Simulation summary

Formula, Space group, Method, Conduction-electron plasma energy [eV]
half-Heusler MgPtSb, -, "r2SCAN, from the optical spectrum", 6.26
NaSrSbI2, P4/nmm, "r2SCAN, from the optical spectrum", 3.78
Li5Mg7Au4, P-43m, "r2SCAN, from the optical spectrum", 6.55
Li3Cu4S4, P2/m, "r2SCAN+rVV10, from the optical spectrum", 2.17